Crystal; Space group; Method; Remark; Formation energy [eV per atom]
Ga12Sn3Sb6Te2S; Fmm2; MACE-MPA-0+D3(BJ) (machine-learned potential); -; -0.11
MgAg₃Ga₃; R3̄m; r2SCAN+SOC; doubtful: it includes the strain energy of another functional's geometry; 0.01
LiP; P2₁/c; r2SCAN; -; -0.61
Ca₄Cd₂AsPSb₂; Cm; PET-OMAD-S (machine-learned potential); -; -0.88